DFT results

Task: estimate the DFT (r2SCAN) result for Cu at the Σ7 symmetric tilt GB with (321) boundary plane and [-111] rotation axis in fcc Rh (most stable site, solute coverage of 1 atom per 0.81 nm²).
Answer: smallest Cu-Rh spacing around the Cu solute 2.45 Å, Bader charge of solute Cu 0.17 e and Voronoi volume of the Cu solute 13.6 Å3